Computed values

hexagonal KCuSe (space group P63/mmc, no. 194), P replacing Se, 1 out of 8 / r2SCAN+D4 / substitution energy: 1.3 eV
WMo2O6 (space group P42/mnm) / HSE / calculated bandgap: 0.0 eV
monoclinic ZrCuAl2 (space group C2/m, no. 12) / HSE / DOS within ~0.4 eV of EF: 0.234 states/eV per atom
trigonal Ta2NbWS8 (space group P3m1, no. 156), neutral Nb-site vacancy, 48-atom simulation cell / r2SCAN+rVV10 / average outward displacement of the defect's nearest neighbors: 0.059 Å / maximum change in position of a host atom: 0.071 Å